Computed values

C4TiVZr2(11-20) [R3m, no. 160], d_slab = 4.7 Å; DFT (r2SCAN); mean NN distance 2.109 Å; slab thickness between the outermost nuclei 3.250 Å; smallest interatomic separation 1.947 Å
SeTeTlY(11-20) [P-6m2, no. 187], d_slab = 8.4 Å; hybrid DFT (HSE06); mean NN distance 2.918 Å; slab thickness between the outermost nuclei 7.346 Å; smallest interatomic separation 2.692 Å
ordered Zr0.5Ti0.5O2(110) [I41md, no. 109], d_slab = 9.4 Å; hybrid DFT (HSE06); mean NN distance 1.882 Å; slab thickness between the outermost nuclei 9.028 Å; smallest interatomic separation 1.792 Å
InRh5Ta4(110) [P4/mmm, no. 123], d_slab = 8.1 Å; DFT (r2SCAN); mean NN distance 2.663 Å; slab thickness between the outermost nuclei 7.079 Å; smallest interatomic separation 2.585 Å
CaCu4Zn4(100) [I4/m, no. 87], d_slab = 8.2 Å; DFT (r2SCAN); mean NN distance 2.514 Å; slab thickness between the outermost nuclei 6.936 Å; smallest interatomic separation 2.393 Å
Hf2IrSi2, (100)-oriented film, around 8 Å in thickness, indices relative to the ordered structure's axes, outermost Ir exchanged for Co; DFT (PBEsol); mean NN distance 2.477 Å; distance between the outermost atomic planes 5.907 Å; shortest interatomic distance between a substituted site and the remainder of the film 2.210 Å
CSi [R3m, no. 160], nanosheet, 2-layer stack; rVV10; mean NN distance 1.790 Å; distance between the outermost atomic planes 3.579 Å; average interlayer spacing 3.572 Å
Ti2Ta, (10-11) film, about 9 Å thick, with Zr for the outermost Ti; DFT (PBEsol); mean NN distance 2.740 Å; distance between the outermost atomic planes 7.339 Å; shortest interatomic distance between a substituted site and the remainder of the film 2.791 Å
AlGaIn2Se6(001) [C2/c, no. 15], d_slab = 5.3 Å; hybrid DFT (HSE06); mean NN distance 2.439 Å; slab thickness between the outermost nuclei 3.588 Å; smallest interatomic separation 2.313 Å
Mo2NiW3(010) [Amm2, no. 38], d_slab = 4.8 Å; DFT (r2SCAN); mean NN distance 2.488 Å; slab thickness between the outermost nuclei 4.141 Å; smallest interatomic separation 2.424 Å
BiRuSb(010) [P21/c, no. 14], d_slab = 6.8 Å; DFT (r2SCAN); mean NN distance 2.611 Å; slab thickness between the outermost nuclei 5.479 Å; smallest interatomic separation 2.535 Å
Cl3MnTl(001) [Pnma, no. 62], d_slab = 14.4 Å; hybrid DFT (HSE06); mean NN distance 2.627 Å; slab thickness between the outermost nuclei 13.41 Å; smallest interatomic separation 2.430 Å
Cu5Pd4(010) [Immm, no. 71], d_slab = 8.0 Å; DFT (r2SCAN); mean NN distance 2.534 Å; slab thickness between the outermost nuclei 6.777 Å; smallest interatomic separation 2.430 Å
CsRb4I5 [R-3m], (11-20) surface, 7.8 Å film; hybrid DFT (HSE06); mean NN distance 3.681 Å; slab thickness between the outermost nuclei 5.416 Å; smallest interatomic separation 3.621 Å
Cd2STe4Zn3(11-20) [R3m, no. 160], d_slab = 4.3 Å; hybrid DFT (HSE06); mean NN distance 2.530 Å; slab thickness between the outermost nuclei 3.031 Å; smallest interatomic separation 2.271 Å
double perovskite La2NiO6Ti(010), d_slab = 5.5 Å; hybrid DFT (HSE06); mean NN distance 1.981 Å; slab thickness between the outermost nuclei 4.783 Å; smallest interatomic separation 1.813 Å